{"formula": "zinc indium gallium oxide ZnInGaO4", "sg": "R3m, No. 160", "case": "Li-on-In substitution, modeled as ordered, charge state q = -2", "xc": "GGA-PBEsol", "remark": "rough, as an atom is too loosely held to be harmonic", "Li self-force constant along the softest principal axis [eV/Å²]": 1.3, "middle eigenvalue of the on-site force-constant matrix of Li [eV/Å²]": 2.1, "Li self-force constant along the stiffest principal axis [eV/Å²]": 2.1}
{"formula": "4H-SiC", "sg": "P63mc, No. 186", "case": "interstitial Li, 4H polytype, charge state +1", "xc": "HSE06", "Li self-force constant along the softest principal axis [eV/Å²]": 14.7, "middle eigenvalue of the on-site force-constant matrix of Li [eV/Å²]": 14.7, "Li self-force constant along the stiffest principal axis [eV/Å²]": 14.8}